rock-salt calcium monotelluride was studied in G₀W₀@r²SCAN (with r²SCAN's spin-orbit coupling added), where its calculated lowest direct G₀W₀ quasiparticle gap including SOC equals 4.14 eV and its calculated direct QP gap minus fundamental QP gap (G_0W_0, SOC included) equals 1.23 eV. Within G₀W₀@r²SCAN (with r²SCAN's spin-orbit coupling added), InAl<sub>2</sub>N<sub>3</sub> in Cmc2<sub>1</sub>, #36 is found to have a calculated lowest direct G₀W₀ quasiparticle gap including SOC of 3.91 eV and a calculated direct QP gap minus fundamental QP gap (G_0W_0, SOC included) of 0.00 eV. AgCdGaTe<sub>3</sub> in C222<sub>1</sub>, #20 was studied in G₀W₀@r²SCAN (with r²SCAN's spin-orbit coupling added), where its calculated lowest direct G₀W₀ quasiparticle gap including SOC equals 1.12 eV and its calculated direct QP gap minus fundamental QP gap (G_0W_0, SOC included) equals 0.00 eV. trigonal potassium germanium fluoride was studied in G₀W₀@r²SCAN (with r²SCAN's spin-orbit coupling added), where its calculated lowest direct G₀W₀ quasiparticle gap including SOC equals 11.46 eV and its calculated direct QP gap minus fundamental QP gap (G_0W_0, SOC included) equals 0.00 eV. jervisite (NaScSi<sub>2</sub>O<sub>6</sub>) was studied in G₀W₀@r²SCAN, where its calculated lowest direct G₀W₀ quasiparticle gap including SOC equals 8.70 eV and its calculated direct QP gap minus fundamental QP gap (G_0W_0, SOC included) equals 0.00 eV. Within G₀W₀@r²SCAN, magnesium carbodiimide in R-3m, #166 is found to have a calculated lowest direct G₀W₀ quasiparticle gap including SOC of 7.19 eV and a calculated direct QP gap minus fundamental QP gap (G_0W_0, SOC included) of 0.43 eV. Cd<sub>4</sub>Te<sub>2</sub>SeS in I-42m, #121 was studied in G₀W₀@r²SCAN (with r²SCAN's spin-orbit coupling added), where its calculated lowest direct G₀W₀ quasiparticle gap including SOC equals 1.40 eV and its calculated direct QP gap minus fundamental QP gap (G_0W_0, SOC included) equals 0.00 eV. BaGa2As2O7 in R32 was studied in G₀W₀@r²SCAN (with r²SCAN's spin-orbit coupling added), where its calculated lowest direct G₀W₀ quasiparticle gap including SOC equals 6.83 eV and its calculated direct QP gap minus fundamental QP gap (G_0W_0, SOC included) equals 0.09 eV.